Relaxed structures from a DFT study of C on Si's site next to N on C's site in SiC (P63mc); 4H polytype, on the Si site with 4 C at 1.88 to 1.89 Å and the C site with 4 Si at 1.88 to 1.90 Å

They can include metastable forms, forms that only their symmetry keeps from distorting, and reference structures, such as a clean host or a free molecule. Many lattices were held, and may come from another functional. Learned potentials proposed many of the starting structures, and made any amorphous part.

A supercell with the defect (80 C, 1 N and 79 Si atoms, charge -1), relaxed in r2SCAN:
160
Lattice="-6.1558 10.6622 0 7.6948 -2.6655 -10.0772 -12.3116 -5.3311 0" pbc="T T T"
Si -1.527 -2.679 -10.076
Si 1.582 -2.735 -10.071
Si -7.695 2.661 -10.076
Si -1.576 2.738 -10.07
Si 0.056 -5.378 -10.036
Si -4.629 2.729 -10.037
C -3.721 4.961 -9.8
C -3.137 5.297 -8.339
C -6.155 -5.326 -8.189
C -3.085 -5.33 -8.184
C -7.694 -2.669 -8.188
C -4.615 -2.664 -8.185
C -1.54 -2.664 -8.185
C 1.538 -2.673 -8.192
C 4.622 -2.681 -8.234
C -9.233 -0.002 -8.19
C -6.161 -0.008 -8.183
C -3.077 -0.001 -8.185
C 0 0 -8.192
C 3.079 -0.003 -8.196
C -4.635 2.632 -8.161
C -10.771 2.669 -8.193
C -7.701 2.661 -8.181
C -1.545 2.669 -8.191
C 1.538 2.666 -8.196
C -6.191 5.33 -8.161
C -0.012 5.345 -8.235
Si -4.619 -6.217 -7.556
Si -3.077 -3.554 -7.552
Si -0.006 -3.563 -7.557
Si -7.697 -0.893 -7.553
Si -4.617 -0.888 -7.551
Si -1.54 -0.889 -7.561
Si 1.539 -0.897 -7.57
Si 4.617 -0.898 -7.578
Si -9.237 1.775 -7.557
Si -3.089 1.776 -7.557
Si -0.005 1.782 -7.569
Si 3.078 1.776 -7.561
Si -4.634 4.432 -7.631
Si 1.527 4.447 -7.581
Si -1.582 4.465 -7.634
Si -3.08 7.062 -7.634
Si -0.003 7.108 -7.576
Si -6.153 -3.552 -7.549
Si -6.164 1.765 -7.543
Si -7.708 4.441 -7.544
C -7.692 -6.224 -5.674
C -9.228 -3.553 -5.663
C -3.077 -3.551 -5.653
C -10.782 -0.886 -5.68
C -7.698 -0.893 -5.656
C -4.616 -0.887 -5.652
C -1.538 -0.887 -5.664
C 1.54 -0.89 -5.675
C -12.312 1.779 -5.68
C -9.24 1.775 -5.66
C -3.079 1.777 -5.661
C 0 1.781 -5.672
C -10.776 4.445 -5.658
C -4.632 4.435 -5.679
C -1.558 4.454 -5.712
C -6.157 7.108 -5.662
C -3.077 7.09 -5.711
C -6.147 -3.549 -5.646
C -6.167 1.767 -5.645
C -7.71 4.44 -5.645
Si -1.542 2.678 -5.062
Si -3.095 5.323 -5.066
Si -0.014 5.333 -5.063
Si -4.609 7.988 -5.062
Si -1.543 7.987 -5.06
Si -6.152 -5.329 -5.024
Si -7.687 -2.665 -5.018
Si -4.604 -2.658 -5.011
Si -1.533 -2.664 -5.036
Si -9.24 -0.002 -5.039
Si -6.158 -0.01 -5.018
Si -3.074 0.004 -5.036
Si 0.004 0.003 -5.048
Si 3.08 -0.004 -5.048
Si -10.776 2.667 -5.039
Si -7.702 2.662 -5.027
Si -4.622 2.671 -5.045
Si 1.541 2.669 -5.046
Si -9.243 5.336 -5.019
Si -6.155 5.324 -5.045
C -9.23 -5.333 -3.161
C -10.762 -2.661 -3.155
C -12.311 0.004 -3.166
C 0.009 0.005 -3.159
C -13.846 2.668 -3.164
C -10.774 2.669 -3.15
C -1.53 2.679 -3.166
C -3.076 5.332 -3.165
C -4.603 7.994 -3.167
C -7.673 -2.665 -3.127
C -4.575 -2.642 -3.109
C -9.232 -0.004 -3.15
C -6.151 -0.02 -3.122
C -3.066 0.009 -3.148
C -7.699 2.662 -3.139
C -4.616 2.662 -3.149
C -12.3 5.346 -3.131
C -9.248 5.345 -3.123
C -6.159 5.331 -3.149
C -7.681 8.001 -3.147
Si -10.763 -4.439 -2.524
Si -7.696 -4.446 -2.507
Si -12.302 -1.769 -2.525
Si -9.218 -1.78 -2.5
Si -3.03 -1.75 -2.484
Si -13.848 0.891 -2.528
Si -10.769 0.891 -2.521
Si -7.689 0.878 -2.51
Si -4.612 0.884 -2.518
Si -1.524 0.904 -2.527
Si -15.381 3.553 -2.525
Si -12.308 3.564 -2.506
Si -9.239 3.564 -2.51
Si -6.155 3.553 -2.52
Si -3.074 3.557 -2.528
Si -7.696 6.225 -2.517
Si -4.613 6.218 -2.528
Si -6.135 8.889 -2.527
Si -6.113 -1.804 -2.445
Si -10.775 6.269 -2.445
N -2.814 -1.624 -0.737
C -10.762 -4.436 -0.627
C -12.297 -1.764 -0.628
C -9.214 -1.786 -0.611
C -13.845 0.89 -0.628
C -10.76 0.897 -0.624
C -7.668 0.86 -0.619
C -4.587 0.859 -0.627
C -1.51 0.921 -0.632
C -15.378 3.55 -0.627
C -12.31 3.57 -0.616
C -9.244 3.591 -0.619
C -6.154 3.553 -0.625
C -3.072 3.555 -0.63
C -13.877 6.201 -0.628
C -4.613 6.219 -0.629
C -7.705 6.259 -0.626
C -6.114 8.894 -0.632
C -6.064 -1.894 -0.535
C -10.83 6.356 -0.532
Si -12.294 -5.319 -0.009
Si -10.755 -2.658 0
Si -13.835 -2.648 -0.004
Si -15.385 0 -0.004
Si -12.301 0.009 -0.002
Si -3.027 -0.012 -0.042
Si -16.91 2.666 -0.004
Si -13.838 2.673 0
Si -10.778 2.682 0
Si -7.696 2.664 -0.003
Si -4.608 2.653 -0.006
Si -6.163 5.343 -0.006
Si -7.68 8.046 -0.042
